formula & symmetry & system & functional & remark & result \\
\hline
orthorhombic tungsten hemicarbide & - & Si$_\text{C}$ defect, 1 out of 8 & r²SCAN & - & lattice constant a 4.803 Å; cell parameter along the b axis 6.060 Å; c 5.322 Å; mean dopant–neighbour distance over the 6 closest atoms 2.422 Å; per-atom volume change ΔV/V$_{0}$ 3.782 % \\
Cs$_{2}$TlAs & P2$_{1}$/m, #11 & - & PET-OMat-S (machine-learned potential) & - & volume 44.6 Å^3/atom \\
3R beta-CuCNS & R3m & Sb substituting for S, 1 in 8 & PET-MAD-S 1.6 (machine-learned potential) & - & energy of substitution 1.66 eV \\
Hf$_{3}$Zr$_{2}$Ge$_{3}$ & P6$_{3}$/mcm, #193 & Ta$_\text{Zr}$ defect, 1 out of 8 & optB86b-vdW & doubtful: it includes the strain energy of another functional's geometry & energy of substitution 0.60 eV \\
YAuSi & P31m, #157 & Li$_\text{Au}$ defect, 1 out of 9 & PET-OMAD-S (machine-learned potential) & - & energy of substitution 0.33 eV \\
Cs$_{2}$MgCdBi$_{2}$ & P$\bar{4}$m2, #115 & neutral V$_\text{Cs}$ defect, pure-element reservoirs, 24-atom supercell & DFT-LDA & doubtful: it includes the strain energy of another functional's geometry & defect formation energy 2.33 eV \\
Mg2Al2Se3Te2 & P-3m1 & - & HISS & - & calculated bandgap 2.97 eV \\
HfZrTaS6 & P312 & neutral Ta interstitial, 27-atom cell, from the pure elements & SevenNet-0 (machine-learned potential) & doubtful: it includes the strain energy of another functional's geometry & defect formation energy -0.75 eV \\
ScCoCuIn & F$\bar{4}$3m, #216 & (110) surface plane, d$_{slab}$ = 4.4 Å & HSE & - & net magnetic moment μ 0.49 μB per atom \\
Mg$_{7}$In$_{2}$ & P$\bar{3}$1m, #162 & (11$\bar{2}$0) surface plane, d$_{slab}$ = 8.3 Å & PBEsol+D3(BJ) & doubtful: it includes the strain energy of another functional's geometry & surface formation energy 0.98 J/m² \\
Ta$_{5}$Sb$_{4}$ & I4/m, #87 & - & GGA-PBEsol & - & N(E) within ~0.4 eV of E$_{F}$ 0.382 states/eV per atom \\
TlCrVI$_{6}$ & P312, #149 & (11$\bar{2}$0) surface plane, d$_{slab}$ = 10.6 Å & GGA-PBEsol & - & surface formation energy 0.22 J/m² \\
Cs$_{2}$Cd$_{2}$OSe$_{2}$ & C2/m, #12 & - & HSE & - & calculated largest gap near E$_{F}$ 2.538 eV; calculated ε(lowest unoccupied) − ε(highest occupied) 2.538 eV \\
TaV2N & C2/m & (001) surface, 8.4 Å film & AM05 & - & net magnetic moment μ 0.26 μB per atom \\
WSSe & Pmma, #51 & 2D sheet, 1 monolayer & rev-vdW-DF2 & - & orientationally averaged effective hole mass (harmonic average) 0.419 m_0 \\
Si$_{6}$C & R3m, #160 & - & HSE & - & N(E) within ~0.4 eV of E$_{F}$ 0.029 states/eV per atom \\